First-principles data

compound & system & functional & remark & conduction band minimum below the vacuum level [eV] \\
\hline
ordered SnS$_{1.5}$Se$_{0.5}$ & freestanding sheet & GGA-PBE & doubtful & 5.39 \\
ordered W$_{0.5}$Mo$_{0.5}$Te$_{2}$ & freestanding sheet, -2.4% biaxial strain in its plane & LDA+SOC & - & 3.86 \\
Al$_{3}$In$_{2}$GaSe$_{6}$Te$_{3}$ & freestanding sheet & GGA-PBEsol & doubtful & 4.83 \\
GeSSe & freestanding sheet, on the lattice of HfSSe & LDA & doubtful & 6.23 \\
PtPdSe$_{2}$S$_{2}$ & freestanding sheet, +0.8% biaxial strain in its plane & GGA-PBE & doubtful: the cell may not be fully relaxed & 4.38 \\
In6Se5S & sheet & HSE & - & 4.19 \\
HfZrO3Te & sheet & GGA-PBE & doubtful & 4.15 \\
Bi2Te2S & sheet & RPBE+D3 & - & 4.39 \\
Sb$_{2}$Te$_{2}$Se & freestanding sheet, +1% biaxial strain in its plane & GGA-PBEsol & - & 4.27 \\
InGaSSe & freestanding sheet & GGA-PBEsol & doubtful & 3.97 \\
GeP & freestanding sheet, +2.4% biaxial strain in its plane & GGA-PBEsol & - & 4.21 \\
ordered SnS$_{0.5}$Se$_{0.5}$ & freestanding sheet & LAK & - & 2.82 \\
ordered Hg$_{0.5}$Zn$_{0.5}$I$_{2}$ & freestanding sheet & LDA & - & 4.99 \\
HfS$_{2}$ & freestanding sheet, +2% uniaxial strain along a shortest lattice vector, other dimensions held & GGA-PBE & - & 5.04 \\
GaTeCl & sheet & HSE & - & 3.91 \\
InSe & freestanding sheet, -1.5% biaxial strain in its plane & GGA-PBE & - & 4.41 \\
Hf2ZrS3Se3 & sheet & LDA & - & 5.35 \\
GeSe & freestanding sheet & GGA-PBEsol & - & 3.44 \\
WSSe & freestanding sheet, +1% biaxial strain in its plane & HSE06@PBE & - & 3.39 \\
Al$_{3}$P$_{2}$N & freestanding sheet & RPBE & - & 2.87 \\
GaS & sheet & GGA-PBEsol & - & 3.65 \\
ordered InSe$_{0.5}$S$_{0.5}$ & freestanding sheet & PBEsol+D3(BJ) & doubtful & 4.82 \\
ZrSnS$_{4}$ & freestanding sheet & HSE & - & 6.09 \\
In3AlGa2Se6 & sheet, +2.4% biaxial strain in its plane & HSE06@PBE & doubtful & 4.33 \\
ZnGeBr$_{6}$ & freestanding sheet & HSE06@PBE & - & 5.11 \\
HfSeO & freestanding sheet, +2% biaxial strain in its plane & r²SCAN & doubtful & 2.18 \\
ordered In$_{0.5}$Ga$_{0.5}$S & freestanding sheet & GGA-PBEsol & doubtful & 4.52 \\
WSeTe & sheet & HSE06@PBE & - & 3.20 \\
ordered Sn$_{0.5}$Ge$_{0.5}$Se & freestanding sheet, +2.4% biaxial strain in its plane & HSEsol & - & 3.86 \\
ordered ZrS$_{1.5}$Se$_{0.5}$ & freestanding sheet & GGA-PBEsol & doubtful & 5.60 \\
InS & sheet, +1.6% uniaxial strain in its plane, at right angles to a shortest lattice vector & PBEsol+D3(BJ) & - & 4.68 \\
WS$_{2}$ & freestanding sheet, +2% biaxial strain in its plane & r²SCAN & - & 4.39 \\